At the ωB97X-D3(BJ) level, the gas-phase conversion of Hf(OH)2Cl2 to Hf(OH)3Cl via protonolysis by H2O with release of HCl shows an internuclear separation of the reacting Hf–Cl bond in the first reactant of 2.35 Å, a MBO(Hf–Cl) for the reacting bond in the first reactant of 1.05, a Hirshfeld atomic charge on hafnium in reactant 1 of 0.78 e, an internuclear distance of the reacting H–O bond in the second reactant of 0.96 Å and a Mayer bond order (MBO) of the reactive H–O bond in the second reactant of 1.00.

According to ωB97X-D3(BJ), the pre-reaction complex of the gas-phase protolysis HfCl3F + HF → HfCl2F2 + HCl (singlet state) has a Hf–Cl distance (bond broken in the reaction) of 2.39 Å, a MBO of the Hf–Cl bond that breaks in the reaction of 0.95, a H–F distance (bond broken in the reaction) of 0.95 Å, a MBO of the H–F bond that breaks in the reaction of 0.89, a Hf–F separation for the bond created by the reaction of 2.45 Å and a MBO of the Hf–F bond that forms in the reaction of 0.22.

At the ωB97X-D3(BJ) level, the gas-phase conversion of HfCl4 to Hf(CH3S)Cl3 via protonolysis by CH3SH with release of HCl shows an internuclear separation of the reacting Hf–Cl bond in the first reactant of 2.31 Å, a MBO(Hf–Cl) for the reacting bond in the first reactant of 1.17, a Hirshfeld atomic charge on hafnium in reactant 1 of 0.66 e, an internuclear distance of the reacting H–S bond in the second reactant of 1.34 Å and a Mayer bond order (MBO) of the reactive H–S bond in the second reactant of 0.98.